Simulation summary

We ran r2SCAN on the (110) surface of L21 Au2MnAl and found that its work function is 4.54 eV.
We ran Boltzmann equation in the hybrid HSE06 on Cu2ZnSiTe2S2 [Fmm2] (temperature: 300) and found that its mean lattice thermal conductivity at 300 K by the Boltzmann equation in HSE06 is 4.27 W/(m K), its lattice thermal conductivity in its worst direction at 300 K by the Boltzmann equation in HSE06 is 3.74 W/(m K), its ratio of the best direction's lattice thermal conductivity to the worst's at 300 K by the Boltzmann equation in HSE06 is 1.36, its mean width of the phonons, as a share of their frequency, at 300 K by the Boltzmann equation in HSE06 is 3.09 % and its share of the lattice thermal conductivity that is tunnelling between modes at 300 K by the Boltzmann equation in HSE06 is 2.09 %.
When the (11-21) surface of NaPt3Ga2 [P6/mmm] is calculated with r2SCAN, the surface energy is 1.21 J/m2.
When PtAg [P-6m2] is calculated with r2SCAN, the density is 15.66 g/cm³, the energy above competing phases is 11 meV/atom, the cohesive energy is 4.35 eV/atom and the states at Fermi level is 0.39 per eV per atom.
We ran HSE06 on YAg3Se3 [P-31m] and found that its calculated least direct gap is 1.56 eV, its calculated band gap with spin-orbit coupling is 1.44 eV, its density is 6.44 g/cm³ and its energy above competing phases is 20 meV/atom.
We ran HSE06 on spinel Sn3N4 [Fd-3m] (temperature: 300) and found that its lattice thermal conductivity along c at 300 K by the Boltzmann equation in HSE06 is 45.16 W/(m K).
When the (110) surface of Ta2Pd3Se8 [Pbam] is calculated with r2SCAN, the ionization energy is 5.47 eV.
When Mn2Pd5Cu [Cmmm] is calculated with r2SCAN, the shear modulus is 55 GPa and the Young's modulus is 147 GPa.